Simulation summary

We ran GGA-PBE on monoclinic TiSi2O6 (C2) and found that its ⟨d⟩ from the Ti site to its 4 NNs is 1.815 Å.